First-principles data

Task: estimate the GGA-PBEsol result for GaAl₅N₄P₂ (space group #156).
Answer: bulk modulus 138 GPa

Task: estimate the r2SCAN+SOC result for ilmenite-type ZnGeO₃ (space group #148) (-1.2% biaxial strain in the (0001) plane).
Answer: calculated smallest direct gap 3.505 eV

Q: What does GGA-PBEsol give for BaSeBr (space group Immm)?
A: The volume is 35 Å³ per atom.

Task: estimate the PET-OMAD-S (machine-learned potential) result for ZrTi2CuN (space group P4/mmm).
Answer: elastic constant C44 57.64 GPa, Poisson's ratio (Hill average) 0.293, longitudinal speed of sound in a polycrystal 6.500 km/s, transverse speed of sound in a polycrystal 3.519 km/s and elastic Debye temperature 481.9 K

Task: estimate the HSE06 hybrid DFT result for AuSnSb (space group #216).
Answer: calculated band gap 0.0 eV

Q: What does PET-OMAD-S (machine-learned potential) give for BaCuAs (space group #187)?
A: The shear modulus (Hill average) is 30.98 GPa, the Young's modulus (Hill average) is 78.18 GPa, the elastic constant C11 is 110.1 GPa, the elastic constant C12 is 37.10 GPa, the elastic constant C13 is 29.66 GPa and the elastic constant C33 is 84.64 GPa.

Task: estimate the optB86b-vdW result for BeAg₂SnTeSe₃ (space group #1) (remark: doubtful: it includes the strain energy of another functional's geometry).
Answer: energy of mixing from BeAg2SnSe4 and BeAg2SnTe4 in the I-4 structure 6.386 meV/atom

Task: estimate the PET-OMat-S (machine-learned potential) result for Hg3BeSe2Te2 (space group Pmm2).
Answer: formation energy -0.2 eV per atom

Q: What does DD-PBE0 give for InAl₂PAs₂ (space group #156) (+2% uniaxial strain along [0001])?
A: The calculated smallest direct gap is 1.307 eV.

Q: What does LDA+U give for LaNiO2 (space group P4/mmm) (remark: doubtful)?
A: The lowest optical phonon at the zone centre (negative if imaginary) is -37.89 cm⁻¹.

Measurements on Sr2ScSbO6 (tetragonal) find a static permittivity of 12.5 (at 1 MHz).
Task: estimate the r2SCAN+D3(BJ)-ATM result for Sr₂ScSbO₆ (space group #148).
Answer: static dielectric constant 21

Task: estimate the r2SCAN meta-GGA result for BeSe (space group #136).
Answer: lowest optical phonon at the zone centre (negative if imaginary) 41.50 cm⁻¹, mean lattice thermal conductivity at 300 K 39.23 W/(m K), lattice thermal conductivity across the c axis at 300 K 31.67 W/(m K), lattice thermal conductivity along the c axis at 300 K 54.34 W/(m K) and mean lattice thermal conductivity at 300 K with a single isotope of each element 50.67 W/(m K)

Q: What does vdW-DF-C09 give for Pd₇Ir (space group #225)?
A: The density of states within about 0.2 eV of the Fermi level is 1.723 states/eV per atom.

Task: estimate the r2SCAN meta-GGA result for ZrNi₆Al (space group #123).
Answer: lattice constant a 3.665 Å, lattice constant c 7.067 Å, density 8.230 g/cm³ and mean distance to the nearest neighbour 2.499 Å

Q: What does r2SCAN+SOC give for Au₄In₇Cu (space group #215)?
A: The density of states within about 0.4 eV of the Fermi level is 0.363 states/eV per atom.

Task: estimate the HSE06 hybrid DFT result for ZnPt₂In (space group #25) (remark: without LO-TO splitting).
Answer: highest zone-center phonon 190 cm⁻¹

Q: What does HSE06+D3(BJ) give for Nb₂CSe₂ (space group #166)?
A: The density of states within about 0.2 eV of the Fermi level is 0.186 states/eV per atom.

Task: estimate the GGA-PBEsol result for Cd₃ZnS₂Se₂ (space group #160).
Answer: lowest optical phonon at the zone centre (negative if imaginary) 28.75 cm⁻¹

Task: estimate the GGA-PBEsol result for CuNb₂O₆ (space group #2) (remark: not the ground state).
Answer: transverse speed of sound in a polycrystal 3.115 km/s and elastic Debye temperature 447.8 K

Task: estimate the optB88-vdW result for NaSrP (space group #216).
Answer: electron effective mass 0.21 electron masses

Q: What does PBE0 give for Na₂GeBr₂Cl₂ (space group #65) (+1% uniaxial strain along [010])?
A: The calculated smallest direct gap is 4.566 eV.

Task: estimate the r2SCAN meta-GGA result for LiO (space group #136) (-0.8% uniaxial strain along [100]).
Answer: lowest optical phonon at the zone centre (negative if imaginary) 123.9 cm⁻¹

Task: estimate the DFT-LDA result for CsScS₂O₈ (space group #164) (on the lattice of RbScS2O8).
Answer: static dielectric constant 7

Q: What does HSE06 hybrid DFT give for LaRh₂Pt₃ (space group #65)?
A: The volume is 18 Å³ per atom.